| formula | theory | d(V)_min at the bottom of the step [angstrom] | Bader charge at the foot of the step [e] | absolute value of the Hirshfeld magnetic moment at the step's foot [μB] |
|---|---|---|---|---|
| a single Ir adatom at a close-packed step of V(110) | DFT (PBEsol) | 2.30 | -1.29 | 0.00 |